compound	case	theory	result
first intermediate in the aqueous cleavage of the Ge-O bond of GeF3-OSiH3 (a cluster model of SiGe's oxide) by F⁻	3 further explicit waters, etchant at 1 mol/L, associative path; at this point: adduct	B3LYP-D4/C-PCM	Ge-O distance (bond to the leaving group) 1.796 Å
transition state 3 in the aqueous-phase Ge–O scission of the GeO2 model cluster Ge(OH)3-OGe(OH)3 by HCl	3 further explicit waters, etchant at 1 mol/L, its parts already together, associative path; at this point: Ge-O breaks	B3LYP-D4/C-PCM	Ge-O distance (bond to the leaving group) 2.361 Å; magnitude of the imaginary frequency 79 cm-1